{"compound": "Mn at the (21-31) twin boundary in hcp Ru", "system": "one solute atom per 0.93 nm²", "method": "DFT-PBEsol", "remark": "the same calculation in r2SCAN missed its lab check", "minimum segregation energy over all sites, relative to a substitutional site in bulk Ru (negative if bound) [eV]": -0.32}